Calculated properties

- TlKGeTe$_5$ [I4/mcm, #140]: r2SCAN+rVV10 B$_0$ 24 GPa
- Cu$_2$GeTe$_2$Se [Imm2, #44]: r2SCAN+rVV10 B$_0$ 62 GPa
- Sr4TiN4 [P-1]: r2SCAN B$_0$ 79 GPa
- Bi2FeGaO6 [R3]: r2SCAN+U B$_0$ 112 GPa
- LaSbO$_4$ [P2$_1$/c, #14]: r2SCAN+rVV10 B$_0$ 91 GPa
- NbZrGe [I4/mmm, #139]: r2SCAN B$_0$ 152 GPa
- Ho3Te2 [Pnma]: r2SCAN B$_0$ 69 GPa
- RuTi$_7$Si$_8$O$_{28}$ [P1, #1]: r2SCAN+U B$_0$ 174 GPa
- Ti4NbC4 [I4/m]: r2SCAN B$_0$ 222 GPa
- In$_2$TeS$_2$ [Cc, #9]: r2SCAN+rVV10 B$_0$ 27 GPa
- Ga$_3$MnMg$_2$ [Cmcm, #63]: r2SCAN B$_0$ 63 GPa
- K$_3$TbP$_2$O$_8$ [P2$_1$/m, #11]: r2SCAN B$_0$ 61 GPa
- W$_5$Ta [Cmmm, #65]: r2SCAN B$_0$ 300 GPa
- Nb$_4$Ti$_3$Ba$_2$O$_{18}$ [P2$_1$/c, #14]: r2SCAN B$_0$ 108 GPa
- AlIr2O6 [P42/mnm]: r2SCAN B$_0$ 274 GPa
- PbSr$_6$O$_8$ [Fm$\bar{3}$m, #225]: r2SCAN B$_0$ 88 GPa